Rh(111) coating on WO3(001) by r²SCAN+rVV10 with HSE06 band edges → n-type barrier height 0.35 eV
Pm-3m NdCd(110) on C2/m Y2Si2O7(110) by r²SCAN+rVV10 with HSE06 band edges (remark: this method failed a lab check: a barrier's change between two metals on one substrate; 4f levels left out) → n-type barrier height 1.57 eV, p-type barrier height 5.05 eV
WTe2(001) contact on ZnSnP2(110) by r²SCAN+rVV10 with HSE06 band edges (remark: this method failed a lab check: a barrier's change between two metals on one substrate) → n-type barrier height 0.85 eV, p-type barrier height 0.86 eV
Mo(110) coating on CuAlO2(01−12) by r²SCAN+rVV10 with HSE06 band edges → n-type barrier height 1.96 eV
ZrSi2 on Si(001), with segregated Be by r²SCAN with HSE06 band edges (remark: this method failed its lab check) → n-type barrier height 0.25 eV, p-type barrier height 0.87 eV
P-6m2 NbN(10-10) on I4/mmm Ca4As2O(001) by r²SCAN+rVV10 with HSE06 band edges (remark: this method failed a lab check: a barrier's change between two metals on one substrate) → n-type barrier height 1.55 eV, p-type barrier height 0.31 eV
Fm-3m LaTe(100) on I-42m Cu2ZnGeSe4(001) by r²SCAN+rVV10 with HSE06 band edges (remark: this method failed a lab check: a barrier's change between two metals on one substrate) → n-type barrier height 0.31 eV, p-type barrier height 0.48 eV
bismuth replacing silicon at the interface between CoSi2(001) and Si(001), with half a layer of cobalt, 1.69×10¹⁴ atoms/cm² by r²SCAN (remark: an idealized interface; this method failed its lab check) → n-type Schottky barrier ΦBn 0.57 eV, φB,p 0.21 eV
NiGe(010)/Ge(001) contact with N dopant atoms on interfacial Ge sites, 1.55×10¹⁴ atoms/cm² by HSE06 (remark: another sort of site lies lower; an idealized interface; the same calculation in r2SCAN failed its lab check) → n-type Schottky barrier ΦBn 0.67 eV, φB,p 0.08 eV
diamond(110) contacted by TaB2 by r²SCAN with HSE06 band edges (remark: this method failed its lab check) → n-type barrier height 4.40 eV, p-type barrier height 0.90 eV
ZnO(10-10) contacted by RhGe by r²SCAN with HSE06 band edges (remark: this method failed its lab check) → n-type barrier height -0.01 eV, p-type barrier height 2.51 eV
Si(110) contacted by Nb3Sb by r²SCAN with HSE06 band edges (remark: this method failed its lab check) → n-type barrier height 0.31 eV, p-type barrier height 0.81 eV
FeNi3(110) contact on LaYO3(001) by r²SCAN+rVV10 with HSE06 band edges (remark: this method failed a lab check: a barrier's change between two metals on one substrate) → n-type barrier height 2.84 eV, p-type barrier height 3.52 eV
amorphous La0.7Be0.3O0.82N0.35 on GaSb by r²SCAN with hybrid band edges (remark: a learned potential made the glass; this method failed its lab check) → ΔEc (La0.7Be0.3O0.82N0.35 minus GaSb) 1.613 eV, ΔEv (barrier for holes from GaSb into La0.7Be0.3O0.82N0.35) 1.289 eV
NiAl(110) on AlF3(11−20) (rhombohedral trifluoride structure) by r²SCAN+rVV10 with HSE06 band edges → n-type barrier height 2.50 eV
InP(110) contacted by Cd by r²SCAN with HSE06 band edges (remark: this method failed a lab check: a barrier's change between two contacts on one III–V crystal; this method failed a lab check: a barrier's change between two nitrides or other such compounds on Si or Ge) → n-type barrier height 0.55 eV, p-type barrier height 0.79 eV